Simulation summary

Ni6TeO8 (Fm-3m)
functional: r2SCAN+U
net moment: 0.00 μB/atom

GaSi2P3 (P4/m)
functional: DFT (r2SCAN)
net moment: 0.00 μB/atom

LiV7O16 (P21/m)
functional: DFT (r2SCAN)
remark: the magnetic order is undecided
net moment: 0.17 μB/atom

PrNi2Sb2 (P4/nmm)
functional: DFT (r2SCAN)
remark: 4f moments left out
net moment: 0.00 μB/atom

IrS2 (Pnma)
functional: r2SCAN+rVV10
net moment: 0.00 μB/atom

BaCaPd4Si4 (Pmma)
functional: DFT (r2SCAN)
net moment: 0.00 μB/atom

pyrochlore Ca2Ta2O7
functional: r2SCAN+rVV10
net moment: 0.00 μB/atom

Cr8O21 (P-1)
functional: r2SCAN+U
net moment: 0.00 μB/atom

Sc2CO (P-6m2)
functional: DFT (r2SCAN)
net moment: 0.00 μB/atom

ZrCoNiAl (F-43m)
functional: DFT (r2SCAN)
net moment: 0.50 μB/atom

Na4PtHf4N6 (P2/m)
functional: DFT (r2SCAN)
net moment: 0.00 μB/atom

NiPt8 (I4/mmm)
functional: DFT (r2SCAN)
net moment: 0.32 μB/atom

YCu2ScO4 (R-3m)
functional: optB86b-vdW
net moment: 0.00 μB/atom

Hf2Zr2WC5 (C2/m)
functional: DFT (r2SCAN)
net moment: 0.00 μB/atom

Sc3ZrC2NHF (R3m)
functional: DFT (r2SCAN)
net moment: 0.00 μB/atom

NaTi2O4 (Fd-3m)
functional: DFT (r2SCAN)
net moment: 0.11 μB/atom